Simulation summary

With r²SCAN+rVV10, we obtain for a single Ru adatom on Cu(111) with Ga in a quarter of its top layer (remark: the added element's arrangement is assumed) a shortest interatomic distance to Cu at the equilibrium adsorption site (lowest in energy) of 2.40 angstrom, a Δz from the clean surface's topmost atom, at the most stable binding site of 1.68 angstrom, a Bader charge q in the most favorable site of 0.00 e and a magnitude of the adatom's Hirshfeld magnetic moment (spin only) at the lowest-energy site of 2.30 Bohr magnetons.